Simulation summary

We ran r2SCAN on the (11-20) surface of MgPbF6 in R-3 (8.0 Å film) and found that its ionization energy is 9.63 eV.
When the (010) surface of Cd4S3Se in C2/m (3.9 Å film) is calculated with HSE06, the ionization energy is 5.91 eV.